Computed values

Compound & System & Method & Share of the mode's kinetic energy (on the defect's H) & Angle of the motion from the c axis (for the defect's H) [degrees] \\
\hline
4H-carborundum & H–Si complex ($\mathrm{H_{i}}$–$\mathrm{Si_{C}}$), 4H polytype, charge -1, Cs symmetry, local vibrational mode: the highest of 3, mainly a stretch of Si-H & DFT-r2SCAN & 0.98 & 72 \\